At the r2SCAN+U level, Cu3W2O9 in Pnma shows a volume of 14.0 Å³/atom.
At the r2SCAN meta-GGA level, W14O37N in Pmmm, #47 (no spin) shows a calculated band gap of 0.00 eV.
At the r2SCAN meta-GGA level, Ca2Cu9Au in Cmmm, #65 shows a volume of 15.3 Å³/atom.
According to r2SCAN meta-GGA, ordered Sr0.5Ca0.5CoN in P-4m2, #115 has a formation energy of -0.65 eV/atom.